DFT results

Formula & Case & Method & Remark & Segregation energy from an interstitial site in bulk CuAl2 (negative if bound) [eV] \\
\hline
interstitial F at the coincidence interface of Al-terminated θ-CuAl2(001) with Ti(0001) & most stable interstitial site, one solute atom per 1.08 nm², matched at 3:15 surface cells, rotated by 15°, Ti strained by 0.1% and -3.6% & DFT (r2SCAN) & not checked against measurements; an idealized interface, with no sites tried inside the Ti; the partner has distorted; may depend strongly on the coverage; the host has moments that may be an artifact; the interface was relaxed in a higher electronic state & -0.66 \\